First-principles data

a model fitted to full electron-phonon transport (PBEsol, on bands fitted to HSE06's) predicts that CuMg2AlSe4 (space group I-4) (carriers: electrons) has a maximum n-type power factor (direction-averaged, from a model fitted to full matrix elements) of 5.5 μW/(cm K²). r2SCAN+rVV10 predicts that RbK2Au3P2 (space group R-3m) has a mean atomic volume of 26 A^3/atom. r2SCAN with independent particles and HSE06's gap, at long wavelengths predicts that TeSe2 (space group C2) has a long-wavelength birefringence in the independent-particle approximation of 1.500 and a static refractive index in the independent-particle approximation of 4.99. r²SCAN predicts that Ba2Te (space group R-3m) has a mean atomic volume of 55 A^3/atom. r2SCAN+U gives Ba3Fe2O5 (space group Immm) a ρ_calc of 5.95 g/cm3 and a formation energy ΔEcp relative to the most competing phases of 27 meV per atom. r2SCAN+DMFT at 600 K with a fixed double counting, paramagnetic, from the conductivity under 0.5 eV gives Fe5Si2B (space group I4/mcm) a DMFT plasma frequency from the optical conductivity below 0.5 eV of 3.99 eV. r²SCAN gives Rb2Zn3S4 (space group Ibam) a maximum directional lattice thermal conductivity at 300 K from the Boltzmann transport equation with r2SCAN of 1.80 W/mK. r2SCAN+rVV10 gives the (20-1) surface of ZnSnAsP (space group Cc) a surface energy per unit area of 0.9 J/m². r2SCAN0 gives CaHgO2 (space group R-3m) a calculated band-gap energy of 4.8 eV. rev-vdW-DF2 predicts that ikunolite (Bi4S3) (space group R-3m) has an enthalpy of formation of -0.3 eV/atom. r²SCAN predicts that Cd11In (space group I41/amd) has a mean atomic volume of 23 A^3/atom. AMSET without the carriers' screening of phonons (r2SCAN's bands fitted to HSE06's, with spin-orbit coupling) predicts that ZnBeTe2 (space group I-42d) (temperature: 600, bands: hse06, carriers: electrons, doping: 19) has a Seebeck coefficient calculated with AMSET at 600 K and an electron concentration of 10¹⁹ cm⁻³ of -374 uV/K, an AMSET power factor at 600 K and optimal electron doping of 40.2 μW/(cm K²), an AMSET-calculated best-axis power factor (PF) at 600 K, maximized over electron concentration of 42.9 μW/(cm K²), an AMSET n-type PF_best/PF_worst at 600 K and the optimal doping for the best axis of 1.2 and a peak n-type ZT at 600 K with an assumed lattice thermal conductivity of 0.70. r2SCAN+rVV10 gives a (1 3 0)-oriented MgSn2As2 surface (space group Cmc21) a surface energy per unit area of 0.6 J/m². r²SCAN gives Ni5Ge (space group Cmme) a mean atomic volume of 11 A^3/atom. r²SCAN predicts that MgZnO2 (space group Pmc21) has a κL along a at 300 K (BTE, r2SCAN) of 38.48 W/mK, a b-axis lattice thermal conductivity at 300 K from the Boltzmann transport equation with r2SCAN of 28.41 W/mK, a phonon thermal conductivity along the c axis at 300 K from r2SCAN Boltzmann transport calculations of 32.38 W/mK, a Λ at κ_cum/κL = 0.5 (r2SCAN phonon BTE, 300 K) of 112.5 nm, an isotopically pure average lattice thermal conductivity at 300 K (r2SCAN, BTE) of 35.48 W/mK and a Γ_4ph/Γ_total of heat-carrying phonons at 300 K (r2SCAN, BTE) of 6.0 %. r2SCAN+rVV10 predicts that SrIn2Se4 (space group Fddd) has a κL along a at 300 K (BTE, r2SCAN) of 1.71 W/mK, a b-axis lattice thermal conductivity at 300 K from the Boltzmann transport equation with r2SCAN of 1.07 W/mK, a phonon thermal conductivity along the c axis at 300 K from r2SCAN Boltzmann transport calculations of 1.21 W/mK, a Λ at κ_cum/κL = 0.5 (r2SCAN phonon BTE, 300 K) of 47.7 nm, an isotopically pure average lattice thermal conductivity at 300 K (r2SCAN, BTE) of 1.33 W/mK and a Γ_4ph/Γ_total of heat-carrying phonons at 300 K (r2SCAN, BTE) of 6.1 %.